## single Ru impurity in organosilicate low-k glass (SiCOH) with one methyl group for each three Si, q = +2 e, Fermi level in mid-gap, arithmetic mean over the global-minimum sites of the cells
PBEsol on r²SCAN geometries results
remark: not checked against measurements; the glass is a bond-switching model; this method may prefer other sites
heat of solution relative to bulk Ru: 7.49 eV
solution energy with a gas-phase Ru atom as reference: -0.28 eV

## wurtzite AlN with Lu on 16.7% of the cation sites, (0001) film at -2% biaxial strain, one quasi-random Al40Lu8N48 cell
r²SCAN+rVV10 results
cell volume normalised by the number of cation sites: 21.94 Å³
c/a: 1.632
mean u parameter: 0.3792
mean in-plane stress (tensile positive): -8.0 GPa

## Cu [Fm-3m], Al on Cu's site at the intrinsic stacking fault on (111)
PBEsol on r²SCAN geometries results
remark: not checked against measurements
segregation energy at the site closest to the fault plane (negative = bound): -0.066 eV

## underdense amorphous InGaZnO4 of density 5.24 g/cm³, O atom (bonded to 1 In, 1 Ga and 1 Zn; to 1 In and 2 Ga without the defect; 2.16 Å from the defect) at an O vacancy (charge +2; the missing O was bonded to 1 Ga and 3 Zn; nearest metals Zn at 1.8 Å, Ga at 2.0 Å, Zn at 2.8 Å, Zn at 2.8 Å and In at 3.5 Å)
HSE06 on r²SCAN geometries results
remark: such values missed their lab check; a learned potential made the glass; includes a lasting rearrangement of the glass
C_Q (e²qQ/h) of ¹⁷O: 5.41 MHz

## aqueous [Au(C2H3N3)(OH)], linear, singlet, ligand bound by 1 ring N, protonated at ring N; ligand, in any protonation state: 1,2,4-triazole
ωB97M-V/SMD//B3LYP-D4 with no outer waters results
Au IAO atomic charge: 0.47 e
intrinsic atomic orbital charge on the 1,2,4-triazole ligand: 0.23 e
sum of IAO atomic charges over the OH ligand: -0.70 e
most positive IAO partial charge among the hydrogen atoms: 0.392 e

## gas-phase oxidative addition Ru(PhEt) + Si2H6 → Ru(PhEt)(SiH3)2, PhEt: ethylbenzene
r²SCAN-D4//ωB97X-D3(BJ) (ωB97X-V for some structures) results
remark: the same calculation in ωB97M-V missed its lab check on transition metals' reaction enthalpies; a species has a lower, rearranged form; the bond is only partly broken in the product; a species is a high-lying triplet, not what would really form
enthalpy of reaction at 298 K: -188.5 kJ/mol

## a free-standing (011) film of 8 cation layers cut from polar orthorhombic (Pca21) Hf0.5Zr0.5O2, polar axis c, Hf and Zr in alternate planes, at +3% biaxial strain, with 1 × (OH⁻ added on the positive face and H⁺ added on the negative face) per 40 Å² cell
r²SCAN+rVV10 results
remark: not checked against measurements
effective coordination number in cation layer 1, counted from the positively polarized surface: 5.5
effective coordination number in cation layer 2, counted from the positively polarized surface: 6.4
effective coordination number in cation layer 3, counted from the positively polarized surface: 6.7
effective coordination number in cation layer 4, counted from the positively polarized surface: 6.4
effective coordination number in cation layer 5, counted from the positively polarized surface: 6.4
effective coordination number in cation layer 6, counted from the positively polarized surface: 6.3

## nitrogen substituting for oxygen in amorphous indium gallium zinc oxide (In:Ga:Zn = 5:1:3), O site originally coordinated by Ga (1.85 Å) and two Zn (1.94, 1.95 Å), EF at the CBM, referenced to ½N2 and ½O2
HISS results
remark: a learned potential made the glass; not checked against measurements, and a related check on crystals missed; one site in one model
defect formation energy, q = +1: 5.89 eV
defect formation energy, q = -1: 3.45 eV

## fluorinated silicate glass (SiOF) containing 7 at.% F (Si36F8O68 cell), reaction Si-F + HCl → Si-Cl + HF of one molecule with one Si-F bond, at one 1.58 Å bond picked for a low transition state, with the attacked Si bonded to F at 1.58, O at 1.60, O at 1.61 and O at 1.61 Å, and the leaving F to 1 Si, with the molecule beside it, before it reacts
r²SCAN+rVV10 results
remark: the glass is a bond-switching model
Si···F separation of the attacked centre and the leaving atom: 1.60 Å
d(Si–Cl) between the attacked atom and the Cl from the molecule: 4.69 Å
separation between the incoming molecule's Cl and the transferred H: 1.29 Å
distance between the leaving-group fluorine and the transferring hydrogen: 1.95 Å

## TiN (titanium nitride) [Fm-3m, #225], [111] tensile deformation with full transverse and shear relaxation
DFT (r2SCAN) results
remark: past the first instability in r2SCAN
lowest vibrational frequency of a small supercell strained 17.5% in tension (rigid translations removed, imaginary shown as negative): -2.21 THz
lowest vibrational frequency of a small supercell strained 20% in tension (rigid translations removed, imaginary shown as negative): -3.26 THz
lowest vibrational frequency of a small supercell strained 22.5% in tension (rigid translations removed, imaginary shown as negative): -4.80 THz
lowest vibrational frequency of a small supercell strained 25% in tension (rigid translations removed, imaginary shown as negative): -7.33 THz
lowest vibrational frequency of a small supercell strained 37.5% in tension (rigid translations removed, imaginary shown as negative): -13.78 THz

## dried amorphous SiO2, with strained, exposed Si and 1.4 free OH per nm², C atom (bonded to H and 2 N; C-N 1.31 to 1.37 Å) of intact adsorbed 1,2,4-triazole, coverage 0.69 per nm²
HSE06 ΔSCF on r²SCAN+rVV10 geometries results
remark: not checked against measurements; one small patch, and a learned potential made the glass; the surface is metastable, as it has a lower form
core-level C 1s binding-energy shift (relative to C bonded to H and 2 N in gaseous triazole, 1.32 and 1.36 Å from its heavy neighbours): 1.69 eV

## ZrO2:Mn (Pca2₁, 3.12% cation-site substitution, 1.56% of O sites vacant for charge balance), stress-free, Zr31MnO63 SQS supercell, one configuration
r²SCAN+rVV10 results
mean Mn charge state from Bader partitioning, positive for electron loss: 1.50 e
mean Zr charge state from Bader partitioning, positive for electron loss: 2.69 e
mean O charge state from Bader partitioning, positive for electron loss: -1.35 e

## 4H-silicon carbide [P63mc, #186], fluorine-for-carbon substitution neighboring a missing silicon atom (F_{C}–v_{Si}), hexagonal (h) C site and quasicubic (k) Si site, spin moment 0 μB (q = -1) and 1 μB (q = -2), metastable at q = -2
DFT (r2SCAN) results
remark: a lower electronic state was found; such barriers missed their lab check, and real ones can be far lower
Eb,n (classical, CC diagram, q = -1 before capture): 0.02 eV
Marcus barrier for electron capture in charge state -1: 0.03 eV

## an isolated pair of neutral Ta and Tl atoms, lowest electronic state found, relative to the separate atoms
scalar-relativistic Hartree-Fock results
remark: not checked against measurements
potential energy of interaction with the atoms 1 Å apart: 336.1 eV
potential energy of interaction with the atoms 1.1 Å apart: 215.1 eV

## As2Se3 (arsenic triselenide) [C2/m, #12], sodium-for-arsenic substitution (Na_{As}), Wyckoff letter i, multiplicity 4, bonded to 3 Se, mean bond length 2.47 Å
r²SCAN+rVV10 with HSE06 band edges results
remark: a further charge may be stable; this method missed its lab check
maximum stable charge state: 0.00 e
minimum stable charge state: -2 e

## *CH3CH2CH2N(CH3)CH3 → *CH3CHCH2N(CH3)CH3 + *H on the Ni/Si-terminated NiSi(111) facet
r²SCAN+rVV10//rev-vdW-DF2 results
remark: not checked against measurements
reaction energy E_rxn, non-interacting separate adsorbates: -0.64 eV

## the gas-phase dissociative electron attachment e⁻ + ZnCl(hmds) → Zn(hmds) + Cl⁻, hmds: bis(trimethylsilyl)amido
PBE0-D3(BJ)//ωB97X-D3(BJ) results
remark: not checked against measurements
0 K thermochemical threshold energy: 1.06 eV

## gas-phase ion-pair formation e⁻ + Si2Me6 → SiMe2(SiMe3)⁺ + CH3⁻ + e⁻
CCSD(T)//ωB97X-D3(BJ) results
remark: not checked against measurements
0 K thermochemical threshold energy: 9.82 eV

## amorphous InZnO_x (In/Zn = 1/1), Zn atom (bonded to 4 O at 1.91 to 2.06 Å), quenched structure 4, no defects
HSE06 on r²SCAN geometries results
remark: such values missed their lab check; a learned potential made the glass
⁶⁷Zn quadrupole coupling C_Q (eQV_zz/h): 22.7 MHz

## YF3(010), reaction YCl* + F* + HCl(g) → YCl2* + HF(g) at a top Y atom (originally bonded to 8 F), cell area 1.66 nm²
ωB97M-V//r²SCAN+rVV10 results
remark: not checked against measurements
reaction energy ΔE for taking up the ligand: 0.07 eV

## In–Ir pair (neutral atoms, isolated), for the lowest-energy unrestricted determinant found
scalar-relativistic r²SCAN results
twice the total spin projection (2S_z) at 0.4 Å: 2
twice the total spin projection (2S_z) at 0.6 Å: 0.00
twice the total spin projection (2S_z) at 0.7 Å: 0.00
twice the total spin projection (2S_z) at 0.8 Å: 0.00
twice the total spin projection (2S_z) at 0.9 Å: 0.00
twice the total spin projection (2S_z) at 1 Å: 0.00

## gas-phase reaction AlHBr2 → AlBr2 + H
PBE0-D3(BJ) results
remark: not checked against measurements
bond dissociation enthalpy (BDE) at 298 K: 323.6 kJ/mol
reaction entropy at a temperature of 298 K and a pressure of 1 bar: 116 J/(mol K)

## reaction Rh(MeCp)(chd)* + O* → Rh(cyclo[C(CH2)CHCHCHCH])(chd)* + OH* on Rh(211), chd: 1,3-cyclohexadiene
rev-vdW-DF2 results
remark: this method missed its lab check
energy barrier measured from the isolated adsorbed reactants: 0.89 eV

## one CO molecule on free-standing graphene with a six-atom hole (one ring) whose 6 rim atoms each carry one H
r²SCAN+rVV10 results
zero-point vibrational energy (ZPVE) correction at the penetration transition state, referenced to the free gas: 0.050 eV